Calculations on LaSi3N5 (P212121) with r2SCAN meta-GGA yield an electrons per atom (filled shells, La 5d) of 1.2, a band centre from the valence band top (filled shells, La 5d) of -2.33 eV, an electrons per atom (filled shells, La 4f) of 0.2, a band centre from the valence band top (filled shells, La 4f) of -1.58 eV, an electrons per atom (filled shells, Si 3p) of 1.1 and a band centre from the valence band top (filled shells, Si 3p) of -4.88 eV.